First-principles data

compound	space group	system	theory	remark	surface energy per unit area [J m⁻²]
PdAuIn2	Fm-3m	(110) surface, 4.7 Å film	DFT (PBEsol)	-	0.70
SrGaBi	Pnma	(100) surface, 12.5 Å film	DFT (PBEsol)	-	0.69
(111) Ni$_2$Si surface	Fm-3m, no. 225	15.2-Å-thick slab	DFT-LDA	doubtful: it includes the strain energy of another functional's geometry	1.70
(10-10) CsI$_3$Ni surface	P6$_3$/mmc, no. 194	20.5-Å-thick slab	DFT (r2SCAN)	not the ground state	0.10
SrCaCu2P2	P-3m1	(11-20) surface, 8.0 Å film	PET-MAD-S 1.6 (machine-learned potential)	-	1.13
CaPd4Sn2	I4/mcm	(101) surface, 8.7 Å film	hybrid DFT (HSE06)	doubtful: it includes the strain energy of another functional's geometry	1.13
Mg4PdAu2	R-3m	(0001) surface, 21.9 Å film	SOGGA	-	0.92
(010) CdInLiSe$_3$ surface	Cm, no. 8	8.4-Å-thick slab	r2SCAN+SOC	doubtful: it includes the strain energy of another functional's geometry	0.39
(10-11) Mo$_3$Nb$_2$ surface	R-3m, no. 166	11.2-Å-thick slab	hybrid DFT (HSE06)	doubtful: it includes the strain energy of another functional's geometry	3.31
CaTiF6	C2/m	(100) surface, 12.3 Å film	DFT-LDA	doubtful: it includes the strain energy of another functional's geometry	0.36
Y2InN	Cmcm	(110) surface, 10.3 Å film	HISS	doubtful: it includes the strain energy of another functional's geometry	1.32
(010) BiCuS$_3$Sr surface	P2$_1$/m, no. 11	5.9-Å-thick slab	DFT (r2SCAN)	-	0.69